DFT results

Q: What does HSE give for Ta₂WMn in Fm3̄m?
A: The bulk modulus B is 249 GPa.

Task: estimate the GGA-PBEsol result for TaMoO4 in Cmmm.
Answer: bulk modulus B 269 GPa

Q: What does PET-OMat-S (machine-learned potential) give for Sr₃V₂O₅H₂ in Immm (remark: not the ground state)?
A: The bulk modulus B is 112 GPa.

Task: estimate the PET-MAD-S 1.6 (machine-learned potential) result for In₃Ga₂Te₅ in C2/m.
Answer: bulk modulus B 40 GPa

Task: estimate the optB88-vdW result for PbBiSbO6 in P312.
Answer: bulk modulus B 86 GPa

Q: What does GGA-PBEsol give for Cs2Fe2IBr5 in Cm?
A: The bulk modulus B is 10 GPa.

Task: estimate the PET-OMAD-S (machine-learned potential) result for Na₂HgSnSe₄ in I4̄.
Answer: bulk modulus B 24 GPa

Task: estimate the MACE-MPA-0+D3(BJ) (machine-learned potential) result for KLaZr₂O₆ in C2/m.
Answer: bulk modulus B 75 GPa

Q: What does SevenNet-0 (machine-learned potential) give for Fe3Ni8 in C2/m?
A: The bulk modulus B is 170 GPa.

Task: estimate the PET-OMat-S (machine-learned potential) result for Ru₅Ir₆Co in Immm.
Answer: bulk modulus B 299 GPa

Q: What does GGA-PBEsol give for CsRb₂Ag₃Bi₂ in R3̄m?
A: The bulk modulus B is 18 GPa.

Q: What does r²SCAN give for Pu4Se3S in Pm-3m?
A: The bulk modulus B is 63 GPa.